| formula | symmetry | case | functional | remark | result | experimental value |
|---|---|---|---|---|---|---|
| lithium zinc orthogermanate | Pmn21, No. 31 | - | PBEsol | without LO-TO splitting | ω_max(Γ) 735 cm⁻¹ | - |
| AuSn3Sb (001) surface | P21/c, No. 14 | 11.9 Å thick layer | r²SCAN | - | work function φ 4.25 eV | - |
| Ga8PAs4Sb3 | Cm, No. 8 | - | HSE06 | - | computed widest band gap in the vicinity of the Fermi level 0.650 eV; computed highest occupied to lowest unoccupied eigenvalue gap 0.650 eV | - |
| LiNbO3-type zinc tin trioxide | - | palladium-for-zinc substitution, 1 of 8 replaced | HSE06 | - | computed widest band gap in the vicinity of the Fermi level 1.988 eV; computed highest occupied to lowest unoccupied eigenvalue gap 1.988 eV; total spin moment ms of the cell 2 μ_B; max. atomic spin moment ms 1.386 μ_B | undoped ZnSnO3 (R3c): band gap 3.4 eV |